First-principles data

Q: What does HSE06 give for the (110) surface of Heusler ScNi2Al (d_slab = 8.5 Å)?
A: The average DOS within approximately ±0.2 eV of the Fermi level is 0.452 states/eV per atom.

Task: estimate the r2SCAN result for tetragonal Ir4Zn5 (No. 139).
Answer: average DOS within approximately ±0.2 eV of the Fermi level 0.562 states/eV per atom

Q: What does HSE06 give for rhombohedral La2PtPd (No. 166)?
A: The average DOS within approximately ±0.2 eV of the Fermi level is 0.491 states/eV per atom and the average band velocity magnitude at EF is 5.738 10⁵ m/s.

Task: estimate the MS1 result for trigonal BaSrAg2Zn2 (No. 164).
Answer: average DOS within approximately ±0.2 eV of the Fermi level 0.610 states/eV per atom

Q: What does PBEsol give for the (11-20) surface of trigonal Ni2AgCuIn2 (No. 156) (d_slab = 8.7 Å)?
A: The average DOS within approximately ±0.2 eV of the Fermi level is 0.582 states/eV per atom.

Task: estimate the r2SCAN result for the (100) surface of HfNbAu (P4/nmm) (6.8 Å film).
Answer: average DOS within approximately ±0.2 eV of the Fermi level 0.974 states/eV per atom

Q: What does HSE06 give for a (110) film of ThAu2In (approximately 12 Å thick, with Hg on the outermost Au sites) (remark: doubtful)?
A: The average DOS within approximately ±0.2 eV of the Fermi level is 0.386 states/eV per atom.

Q: What does HSE06 give for the (11-20) surface of rhombohedral Hf3RhS6 (No. 148) (d_slab = 9.1 Å)?
A: The average DOS within approximately ±0.2 eV of the Fermi level is 0.218 states/eV per atom.

Task: estimate the AM05 result for the (11-20) surface of hexagonal Sc2PAs (No. 194) (d_slab = 9.4 Å).
Answer: average DOS within approximately ±0.2 eV of the Fermi level 0.329 states/eV per atom

Q: What does PBEsol give for the (100) surface of tetragonal AgCuSb (No. 139) (d_slab = 8.3 Å)?
A: The average DOS within approximately ±0.2 eV of the Fermi level is 0.392 states/eV per atom.

Q: What does HSEsol give for the (11-20) surface of rhombohedral CaZn (No. 166) (d_slab = 4.3 Å)?
A: The average DOS within approximately ±0.2 eV of the Fermi level is 0.716 states/eV per atom.

Q: What does r2SCAN give for the (11-20) surface of HfTa2MoC3 (R3m) (6.2 Å film)?
A: The average DOS within approximately ±0.2 eV of the Fermi level is 0.576 states/eV per atom.

Task: estimate the HSE06 result for a (110) film of Nb8Mo (about 14 Å thick, with Ta for the outermost Nb).
Answer: average DOS within approximately ±0.2 eV of the Fermi level 1.056 states/eV per atom

Q: What does AM05 give for the (101) surface of tetragonal ZrCo2Ni4 (No. 139) (d_slab = 3.7 Å)?
A: The average DOS within approximately ±0.2 eV of the Fermi level is 1.267 states/eV per atom, the degree of spin polarisation around EF is -64.96 % and the maximum site-projected spin moment is 1.608 μB.

Task: estimate the PBEsol result for tetragonal ScTi2Ru3 (No. 123).
Answer: average DOS within approximately ±0.2 eV of the Fermi level 0.356 states/eV per atom, arithmetic mean of the Voigt and Reuss shear moduli 96.40 GPa, Young's modulus (Voigt–Reuss–Hill average) 249.7 GPa, C11 392.1 GPa, C12 114.5 GPa and C13 113.0 GPa

Q: What does HSE06 give for the (110) surface of tetragonal HfAu5Zn4 (No. 123) (d_slab = 8.8 Å)?
A: The average DOS within approximately ±0.2 eV of the Fermi level is 0.338 states/eV per atom.